{"compound": "Ge dangling bond (backed by two Ge and one Si) with P in place of the Ge near the interface of SiO2 on relaxed Si0.25Ge0.75(001)", "system": "z = 0.5 Å into Si0.25Ge0.75, with z = 0 at interface 2", "method": "HISS", "remark": "one site in one model; shallow levels aren't counted", "stable charge state across the Si0.25Ge0.75 band gap [e]": 0.00}
{"compound": "clean Ir(111)", "system": "band of the skeletal bend at CH bonded to two C, Ir and Pt (the higher in wavenumber of 2 such; one mode per cell) at the reacting site after the step Pt(MeCp)Me3 → C9H15Pt* + H* (Pt(MeCp)Me3 dissociates at a C-H bond of the ring's methyl), slab model with a cell area of 1.0 nm²", "method": "rev-vdW-DF2", "remark": "not checked against measurements; the product may have lower forms", "absolute IR intensity A per cell (E-field perpendicular to the surface) [km/mol]": 1.3}